PBEsol run on Ru2ThSi2 (I4/mmm) finished: bulk modulus B_0 = 180 GPa
PET-OMat-S (machine-learned potential) run on TiFePt2Ni4 (Pmmm) finished: bulk modulus B_0 = 195 GPa
PBE run on Y2GeSiO7 (Cm), fixed La2GeSiO7 cell finished: bulk modulus B_0 = 71 GPa
MACE-MPA-0 (machine-learned potential) run on Co2Pt3Fe (Pmmm) finished: bulk modulus B_0 = 224 GPa
LDA run on In3Mg (P4/mmm), initial symmetry P4/mmm finished: bulk modulus B_0 = 46 GPa
PBE run on WHfC2 (P4/mmm) finished: bulk modulus B_0 = 301 GPa
PBEsol run on cubic lead zirconate finished: bulk modulus B_0 = 170 GPa [expt.: PbZrO3 (orthorhombic (I), Pbam): bulk modulus = 154 GPa (K0' fixed at 4, Birch-Murnaghan fit, X-ray diffraction)]
PET-OMat-S (machine-learned potential) run on CsYAg8 (C2/m) finished: bulk modulus B_0 = 13 GPa